formula  system  theory  remark  IR intensity per cell from the dynamic dipole normal to the surface [km/mol]
OH-terminated α-cristobalite SiO2(101) with 4.9 single Si-OH groups per nm²  band of the bend of OH bonded to Si (one mode per cell) at the reacting site after the step O-HfCl3* + MeOH → O-HfCl2(OMe)* + HCl (earlier: HfCl4 binds at O-H and loses Cl as HCl), cell covering 1.6 square nanometres  r²SCAN+rVV10  not checked against measurements; the product may have lower forms  0.7